1. S_O defect near the amorphous HfO2/1L MoS2 interface, 5.5 Å from interface 2 in a-HfO2, coordinated by 3 Hf: r2SCAN+rVV10 (remark: one site in one model; shallow levels aren't counted; a more oxidized form may be more stable; its depth differs with its charge) thermodynamically stable charge state for a Fermi energy at the VBM of single-layer MoS2 4 e, q_stable (E_F = E_CBM of monolayer MoS2) 0.00 e
2. V_S–2H complex near the a-Al2O3/monolayer MoS2 interface, located in the single layer of MoS2, 1.5 Å off interface #1: r2SCAN+rVV10 (remark: one site in one model; shallow levels aren't counted) thermodynamically stable charge state for a Fermi energy at the VBM of single-layer MoS2 2 e, q_stable (E_F = E_CBM of monolayer MoS2) 0.00 e